## monoclinic BiTaS2Se2 (Cm, #8), 2D slab, 1 layer thick
PBE+D3(BJ) results
density of states N(E) averaged over approximately EF ± 0.2 eV: 0.264 states/eV per atom

## rhombohedral InGaZnO4(11-20) surface (R3m, #160), 5.0-Å-thick slab
PBE+D3 results
computed bandgap: 1.1 eV
experimental value: bulk InGaZnO4 (R-3m): band gap 3.5 eV (single crystal)

## LiMoC2 (R-3m), (11-20) surface, 7.7 Å film
r²SCAN results
remark: doubtful
γ_surf: 0.6 J m-2

## orthorhombic FeCoPdNi (Pmmm, #47), Ag_Fe, 25% Ag-doped
PBEsol results
unit-cell edge length a: 3.579 angstrom
unit cell dimension b: 3.643 angstrom
unit-cell parameter c: 3.715 angstrom
doped-site bond distance d_avg, averaged over the 12 nearest neighbours: 2.636 angstrom
per-atom volume change ΔV/V0: 2.962 %

## orthorhombic Ge2Sc3SbSe4Te4 (C222, #21)
PBE results
remark: doubtful: the gap is so narrow that the bands may be inverted
CBM effective mass: 0.08 m₀

## tetragonal YAgTe2(100) surface (P-421m, #113), 10.4-Å-thick slab
PBEsol results
CBM depth below vacuum: 4.7 eV

## Sc8AlGaN10 (R-3m)
SevenNet-l3i5+D3(BJ) (machine-learned potential) results
remark: doubtful: the cell and its end members may not have kept one structure
mixing energy relative to Sc4GaN5 and Sc4AlN5 in the R-3m structure: 0.977 meV/atom

## monoclinic GeSiO4(010) surface (P21/c, #14), 10.9-Å-thick slab
r²SCAN+D3(BJ)-ATM results
ionization energy: 8.8 eV